trigonal NaGaSbH (P3m1)
functional: HSE06
computed E_gap: 1.45 eV

CdZnAl2In2O8 (Cm)
functional: PBEsol
E_f: -1.92 eV atom⁻¹

Mg2Zn2S3Te (Cmmm)
functional: PBEsol+D3(BJ)
computed E_gap: 0.00 eV

monoclinic barium zinc cadmium arsenide (Ba4ZnCdAs4) (Cm)
functional: PBEsol
m_e*: 0.13 m_e

trigonal Ba-Sr-Zn-In compound BaSrZn2In2 (P-3m1)
functional: PET-OMat-S (machine-learned potential)
lowest zone-centre optic mode frequency (negative when imaginary): 55.58 1/cm

monoclinic Y-Zn-Cd-In compound Y3ZnCd2In6 (C2/m)
functional: r2SCAN
computed E_gap: 0.00 eV

orthorhombic In4GaBP6 (C222), fixed In4GaBAs6 cell
functional: HSE06
computed minimum vertical band gap: 0.804 eV

Mg2CdZnO4 (R3m)
functional: PBEsol
hole effective mass m_h* harmonically averaged over directions: 1.117 m_e
G_Hill: 77.14 GPa
E_VRH: 199.3 GPa
elastic modulus C11: 266.1 GPa
elastic modulus C12: 105.2 GPa

monoclinic Ca2CdZnSe2S2 (C2)
functional: r2SCAN
lowest zone-centre optic mode frequency (negative when imaginary): 57.72 1/cm
mean electronic dielectric constant ε_∞: 4.684
mean long-wavelength refractive index: 2.164

CsCuF5 (Immm)
functional: r2SCAN
E_f: -1.90 eV atom⁻¹

rhombohedral Ti-Co-Zn compound Ti3Co4Zn (R-3m)
functional: LDA
remark: doubtful: it includes the strain energy of another functional's geometry
E_f: -0.43 eV atom⁻¹

cubic molybdenum zinc silicide (Mo6ZnSi) (Pm-3)
functional: r2SCAN
density: 9.421 g/cm³
mean nearest-neighbor separation: 2.514 Å
lattice parameter a: 4.904 Å
⟨d⟩ from the Zn site to its 12 NNs: 2.744 Å